First-principles data

one Cd atom on a free-standing octahedral (1T) HfS2 monolayer missing one S atom from the upper face and a nearest S atom from the lower face, adsorption site, 46-atom periodic sheet / r2SCAN+rVV10 (remark: the spin state depends on the k-mesh) / highest filled level relative to the vacuum (on the atom's side) -4.78 eV / lowest empty level relative to the vacuum (on the atom's side) -4.63 eV
one Cs atom on a free-standing octahedral (1T) ZrS2 monolayer missing one S atom from the upper face and a nearest S atom from the lower face, adsorption site, 46-atom periodic sheet / HSE06+rVV10 on r2SCAN+rVV10 geometries / highest filled level relative to the vacuum (on the atom's side) -4.17 eV / lowest empty level relative to the vacuum (on the atom's side) -3.86 eV
lone strontium adatom on suspended monolayer 1H-MoSe2 with one oxygen dopant replacing an Se atom of the upper face, adsorption from the upper side, 81 sheet atoms per supercell / r2SCAN+rVV10 / highest filled level relative to the vacuum (on the atom's side) -3.43 eV / lowest empty level relative to the vacuum (on the atom's side) -3.20 eV
one rhenium atom on an unsupported 1H-WS2 monolayer with two neighbouring sulfur vacancies on the upper side, adsorption from the upper side, 79 sheet atoms per supercell / r2SCAN+rVV10 / highest filled level relative to the vacuum (on the atom's side) -5.35 eV / lowest empty level relative to the vacuum (on the atom's side) -4.51 eV
one Nb atom on free-standing monolayer 1H-MoS2 with Nb in place of one Mo, adsorption site, 81-atom periodic sheet / HSE06+rVV10 on r2SCAN+rVV10 geometries / highest filled level relative to the vacuum (on the atom's side) -4.56 eV / lowest empty level relative to the vacuum (on the atom's side) -3.78 eV
one Zr atom on a free-standing octahedral (1T) ZrS2 monolayer missing one S atom from the upper face and a nearest S atom from the lower face, adsorption site, 46-atom periodic sheet / r2SCAN+rVV10 / highest filled level relative to the vacuum (on the atom's side) -4.53 eV / lowest empty level relative to the vacuum (on the atom's side) -4.32 eV
lone lithium (Li) atom on free-standing pristine monolayer 1H-WSe2, lattice stretched 6% in both in-plane directions, adsorption site, 81-atom periodic sheet / HSE06+rVV10 on r2SCAN+rVV10 geometries (remark: the spin state depends on the k-mesh) / highest filled level relative to the vacuum (on the atom's side) -4.43 eV / lowest empty level relative to the vacuum (on the atom's side) -4.15 eV